First-principles data

Compound & Case & Method & Remark & Arrhenius desorption energy E$_{des}$ of the gaseous product, T = 250 °C [eV] & log10 of the desorption rate constant of the gaseous product in s⁻¹ at 250 °C \\
\hline
SiOCH, modeled as methylated amorphous SiO$_{2}$ with 2.8 Si-CH$_{3}$ and 1.4 OH per nm² & reaction OH* + toluidine → C7H8N* + H2O (toluidine = p-toluidine), 1.45 nm² supercell, gas pressure 10 Pa & transition-state theory on ωB97M-V//r2SCAN+rVV10 & not checked against measurements; one patch of a glass that a learned potential made; the slab may have a lower form & 0.22 & 12.3 \\